Calculated properties

## Mn2Co3Ga (Cmmm)
r2SCAN results
largest atomic moment: 3.30 μB
magnetisation: 0.00 T
size of the spin polarisation at Fermi level: 0.00 %
lead of parallel spins over the best other order: -9 meV per magnetic atom

## RuO2 (I4/m)
r2SCAN results
largest atomic moment: 0.80 μB
magnetisation: 0.00 T
lead of parallel spins over the best other order: -59 meV per magnetic atom

## Y5Ru2O12 (C2/m)
r2SCAN results
largest atomic moment: 1.34 μB
magnetisation: 0.00 T
lead of parallel spins over the best other order: -12 meV per magnetic atom

## KMo6S8 (R-3)
r2SCAN results
remark: the magnetic order is undecided
largest atomic moment: 0.12 μB
magnetisation: 0.05 T
size of the spin polarisation at Fermi level: 39 %

## Ba7Sr16CdFe16N32 (P1)
r2SCAN results
largest atomic moment: 1.81 μB
magnetisation: 0.00 T

## Sr5CuO3(O2)3 (P2/c)
r2SCAN+U+rVV10 results
largest atomic moment: 0.52 μB
magnetisation: 0.00 T
lead of parallel spins over the best other order: -170 meV per magnetic atom

## MnAl (Pnma)
r2SCAN results
largest atomic moment: 3.24 μB
magnetisation: 1.30 T
size of the spin polarisation at Fermi level: 28 %
lead of parallel spins over the best other order: 81 meV per magnetic atom
experiment: MnAl (phase not stated): saturation magnetisation 0.704 T; MnAl (τ, P4/mmm): ordered moment 1.94 μB (for Mn)

## TiNiAl2 (Cmcm)
r2SCAN+rVV10 results
remark: the magnetic order is undecided
largest atomic moment: 0.33 μB
magnetisation: 0.00 T
size of the spin polarisation at Fermi level: 0.00 %
lead of parallel spins over the best other order: -6 meV per magnetic atom

## Ti2IrTl (I4/mmm)
r2SCAN results
remark: the magnetic order is undecided
largest atomic moment: 0.62 μB
magnetisation: 0.00 T
size of the spin polarisation at Fermi level: 0.00 %
lead of parallel spins over the best other order: -3 meV per magnetic atom

## EuYRh6B4 (Pmmm)
r2SCAN results
remark: the magnetic order is undecided
largest atomic moment: 6.72 μB
magnetisation: 0.00 T
size of the spin polarisation at Fermi level: 0.00 %
lead of parallel spins over the best other order: -1 meV per magnetic atom

## PbCu2O4 (I4_1/a)
r2SCAN+U results
largest atomic moment: 0.63 μB
magnetisation: 0.00 T
lead of parallel spins over the best other order: -5 meV per magnetic atom

## ZrSb (Cmcm)
r2SCAN results
remark: the magnetic order is undecided
largest atomic moment: 0.29 μB
magnetisation: 0.11 T
size of the spin polarisation at Fermi level: 41 %
lead of parallel spins over the best other order: 2 meV per magnetic atom

## RhPt2 (Immm)
r2SCAN+rVV10 results
largest atomic moment: 1.09 μB
magnetisation: 0.51 T
size of the spin polarisation at Fermi level: 4 %
lead of parallel spins over the best other order: 30 meV per magnetic atom

## GdBi31O16Se32 (P4mm)
r2SCAN+rVV10 results
remark: the magnetic order is undecided
largest atomic moment: 6.88 μB
magnetisation: 0.04 T
lead of parallel spins over the best other order: 0.0 meV per magnetic atom

## TiIrGe (F-43m)
r2SCAN results
largest atomic moment: 0.50 μB
magnetisation: 0.20 T
size of the spin polarisation at Fermi level: 44 %
lead of parallel spins over the best other order: 16 meV per magnetic atom

## LiMnP3O9 (P2_12_12_1)
r2SCAN+U results
remark: the magnetic order is undecided
largest atomic moment: 4.28 μB
magnetisation: 0.00 T
lead of parallel spins over the best other order: 0.0 meV per magnetic atom

## LuMnSi2 (C2/m)
r2SCAN results
largest atomic moment: 2.38 μB
magnetisation: 0.00 T
size of the spin polarisation at Fermi level: 0.00 %
lead of parallel spins over the best other order: -58 meV per magnetic atom

## NiV2O6 (C2/m)
r2SCAN+U results
remark: the magnetic order is undecided
largest atomic moment: 1.69 μB
magnetisation: 0.21 T
lead of parallel spins over the best other order: 0.0 meV per magnetic atom

## Sr8O (Fm-3m)
r2SCAN results
largest atomic moment: 0.15 μB
magnetisation: 0.00 T
size of the spin polarisation at Fermi level: 0.00 %

## Li8Ba16Sc8AlSi15 (P1)
r2SCAN results
remark: the magnetic order is undecided
largest atomic moment: 0.15 μB
magnetisation: 0.01 T
size of the spin polarisation at Fermi level: 21 %

## Co2MnSb (Cmcm)
r2SCAN results
largest atomic moment: 3.79 μB
magnetisation: 1.39 T
size of the spin polarisation at Fermi level: 50 %
lead of parallel spins over the best other order: 4 meV per magnetic atom

## CrVO2F6 (Cm)
r2SCAN+rVV10 results
remark: the magnetic order is undecided
largest atomic moment: 0.80 μB
magnetisation: 0.09 T

## Ni2In2O7 (P-1)
r2SCAN results
largest atomic moment: 1.87 μB
magnetisation: 0.00 T
lead of parallel spins over the best other order: -30 meV per magnetic atom

## Ca2FeGaO6 (P2_1/c)
r2SCAN+U results
remark: the magnetic order is undecided
largest atomic moment: 2.79 μB
magnetisation: 0.00 T
lead of parallel spins over the best other order: -1 meV per magnetic atom

## Sc6Ti21C26 (R-3m)
r2SCAN results
remark: the magnetic order is undecided
largest atomic moment: 0.04 μB
magnetisation: 0.02 T
size of the spin polarisation at Fermi level: 2 %

## Fe3Ni6H8 (C2/m)
r2SCAN results
largest atomic moment: 2.95 μB
magnetisation: 0.00 T
size of the spin polarisation at Fermi level: 0.00 %
lead of parallel spins over the best other order: -4 meV per magnetic atom

## LaBr2 (P-3m1)
r2SCAN+rVV10 results
remark: the magnetic order is undecided
largest atomic moment: 0.34 μB
magnetisation: 0.00 T
size of the spin polarisation at Fermi level: 0.00 %
lead of parallel spins over the best other order: -1 meV per magnetic atom

## HfCoSi (Pnma)
r2SCAN results
largest atomic moment: 0.80 μB
magnetisation: 0.22 T
size of the spin polarisation at Fermi level: 16 %
lead of parallel spins over the best other order: 17 meV per magnetic atom

## Ti2O2N (P-3m1)
r2SCAN results
remark: the magnetic order is undecided
largest atomic moment: 0.21 μB
magnetisation: 0.14 T
size of the spin polarisation at Fermi level: 4 %
lead of parallel spins over the best other order: -0.2 meV per magnetic atom

## NiPdBe (P4/nmm)
r2SCAN+rVV10 results
remark: the magnetic order is undecided
largest atomic moment: 0.22 μB
magnetisation: 0.06 T
size of the spin polarisation at Fermi level: 22 %
lead of parallel spins over the best other order: 3 meV per magnetic atom

## YScZr4V6N6 (Pmm2)
r2SCAN results
largest atomic moment: 1.13 μB
magnetisation: 0.00 T
size of the spin polarisation at Fermi level: 0.00 %

## ScCo7Ga16 (C2/m)
r2SCAN results
largest atomic moment: 0.87 μB
magnetisation: 0.11 T
size of the spin polarisation at Fermi level: 48 %